{"compound": "double perovskite GeLa2MgO6", "method": "HSE", "theoretical smallest valence-to-conduction band separation at the same k-point [eV]": 6.24, "crystallographic density Dx [g/cm^3]": 6.69, "E_hull (compound itself excluded from the hull) [meV per atom]": 3}
{"compound": "NaZr2VF11", "space_group": "C2/m", "method": "r2SCAN+U", "net magnetization [μ_B/atom]": 0.00}
{"compound": "BaSiTe3", "space_group": "P-1", "system": "(110) surface", "method": "r2SCAN+rVV10", "γ_surf [J m-2]": 0.27}
{"compound": "Fe2Co3", "space_group": "I4/mmm", "method": "r²SCAN", "shear modulus [GPa]": 122, "Young's modulus [GPa]": 304}